Computed values

DFT (PBE) run on monoclinic Hg4Cr2As3I3 in Pm, #6, FM spin arrangement finished: net moment = 0.66 μB/atom
RPBE run on Cu2Te in Fm-3m (remark: doubtful) finished: density of states within about 0.2 eV of the Fermi level = 0.046 states/eV per atom
MACE-MPA-0 (machine-learned potential) run on tetragonal PbCdS2 (lead cadmium sulfide) in P4/mmm, #123, same cell size and shape as SnCdS2 finished: shear modulus (Hill average) = 28.90 GPa, Young's modulus (Hill average) = 76.09 GPa, elastic constant C11 = 106.7 GPa, elastic constant C12 = 67.16 GPa, elastic constant C13 = 35.66 GPa, elastic constant C33 = 132.1 GPa
DFT (PBE) run on trigonal MgZnO2 (magnesium zinc oxide) in P3m1, #156, -1% axial strain in the [0001] direction finished: energy relative to the unstrained cell = 0.490 meV/atom, uniaxial stress, positive in tension = -1.119 GPa
DFT (PBE) run on cubic intermetallic Ag2CoPb in Fm-3m, #225 (remark: not the ground state) finished: density of states within about 0.2 eV of the Fermi level = 1.761 states/eV per atom, mean Fermi velocity = 1.646 10⁵ m/s, spin polarisation near the Fermi level = -83.27 %, largest spin moment on one atom = 1.589 μB
DFT (r2SCAN) run on HfWO5 in Pmma finished: volume = 12.5 Å³/atom
PBE+D3(BJ) run on hexagonal NbPF in P-6m2, #187 finished: volume = 15.5 Å³/atom
SevenNet-l3i5 (machine-learned potential) run on rhombohedral MoTaCSi in R3m, #160 finished: lowest optical phonon at the zone centre (negative if imaginary) = 120.1 cm⁻¹
PET-MAD-S 1.6 (machine-learned potential) run on tetragonal SnCuPF in P4/mmm, #123 finished: energy of formation = -0.73 eV/atom
DFT (PBE) run on In5AlN4P2 in Cm finished: shortest distance from Al to its first shell of neighbours = 1.893 Å, longest distance from Al to its first shell of neighbours = 2.039 Å
DFT (PBE) run on Na3Cl2I in P-3m1, +0.8% biaxial strain in the (0001) plane finished: volume = 26.9 Å³/atom
EAM (force field) run on L21-TiNi2Al finished: shear modulus (Hill average) = 22.74 GPa, Young's modulus (Hill average) = 63.66 GPa, elastic constant C11 = 107.5 GPa, elastic constant C12 = 104.6 GPa, elastic constant C44 = 68.91 GPa, Poisson's ratio (Hill average) = 0.400; vs expt.: TiNi2Al (phase not stated): Young's modulus = 262.3 GPa (reaction phase in brazed joint, nanoindentation)